In experiments on NbSi2 (P6222), the work function is 4.2 eV. r2SCAN predicts that the (102) facet of C11b niobium disilicide has a work function Φ of 4.6 eV. r2SCAN gives Nb4Te8Ti [P6_3/mmc] an E_f of -0.6 eV per atom. r2SCAN gives antiperovskite Mn3NZn [Pm-3m] a net magnetization of 0.0 μ_B/atom. r2SCAN predicts that Ca5GeP2 [P2_12_12_1] has an E_f of -1.1 eV per atom. r2SCAN predicts that CaGaNb6 [Cmcm] has a crystallographic density Dx of 6.95 g/cm^3, an E_hull (compound itself excluded from the hull) of 49 meV/atom, a cohesive energy per atom of 5.54 eV per atom and a DOS(EF) of 1.14 per eV per atom. r²SCAN+rVV10 gives the (001) surface of ZnSnSb2 [I-42d] a γ_surf of 0.7 J/m2. r²SCAN+U+rVV10 predicts that I11Mn2Rb7 [R3] (remark: the magnetic order is undecided) has a maximum local magnetic moment of 4.65 Bohr magnetons, a μ0M of 0.00 T and an energy advantage of parallel spin alignment over the best alternative arrangement of 0.0 meV per magnetic atom. r2SCAN gives AgInS2 [Fd-3m] a G of 29 GPa and an E of 77 GPa. r²SCAN+U predicts that Cr5Nb2O18W2 [P4_2nm] has a calculated direct gap Eg^dir of 1.20 eV. r2SCAN gives O6SSr3 [P-1] an E_f of -2.5 eV per atom. r2SCAN predicts that the (11-20) facet of ximengite (bismuth(III) phosphate) has a γ_surf of 0.7 J/m2. r²SCAN+U predicts that copper chromate [C2/c] has an energy of the lowest non-altermagnetic order relative to the lowest altermagnetic order of -2.6 meV per magnetic atom. r2SCAN predicts that ordered Sr2Hf0.5Ti0.5O4 [P4/mbm] has a volume of 14 Å³/atom. r2SCAN predicts that Co2O7Rb6 [P2_1/c] has a crystallographic density Dx of 4.06 g/cm^3, an E_hull (compound itself excluded from the hull) of -21 meV/atom and a cohesive energy per atom of 3.72 eV per atom. PBEsol gives Mn3N [P-6m2] a calculated band gap Eg of 0.0 eV. r2SCAN gives Mn3W2Zr2 [P6/mmm] a G of 89 GPa and an E of 220 GPa.